With HSE06 hybrid DFT, we obtain for the AgCu₆(010) surface [Immm, orthorhombic] (8.7 Å thick layer) (remark: doubtful: it includes the strain energy of another functional's geometry) a surface energy σ of 1.25 J m⁻².
With r2SCAN meta-GGA, we obtain for the SrMg₅Pd₂(010) surface [Immm, orthorhombic] (12.2 Å thick layer) a surface energy σ of 0.78 J m⁻².
Calculations on the (001) surface of RhGa4 [P-421c] (9.7 Å film) with DFT (PBEsol) yield a surface energy σ of 1.21 J m⁻².
With HSE06 hybrid DFT, we obtain for the Pt₃AuZn₄(110) surface [P4/mmm, tetragonal] (4.0 Å thick layer) (remark: doubtful: it includes the strain energy of another functional's geometry) a surface energy σ of 1.47 J m⁻².
Calculations on the TiZnGa(112̄0) surface [P6̄m2, hexagonal] (4.2 Å thick layer) with PET-OMat-S (machine-learned potential) yield a surface energy σ of 1.19 J m⁻².
Calculations on the (001) surface of SrLaCo [Cmcm] (5.9 Å film) with HSE06 hybrid DFT (remark: doubtful: it includes the strain energy of another functional's geometry) yield a surface energy σ of 0.42 J m⁻².
Calculations on the PtAu₄Ag(110) surface [Cmc2₁, orthorhombic] (8.4 Å thick layer) with DFT-LDA (remark: doubtful: it includes the strain energy of another functional's geometry) yield a surface energy σ of 1.45 J m⁻².
With r2SCAN meta-GGA, we obtain for the CoPtNi₂(100) surface [I4/mmm, tetragonal] (3.6 Å thick layer) (remark: doubtful: it includes the strain energy of another functional's geometry) a surface energy σ of 2.25 J m⁻².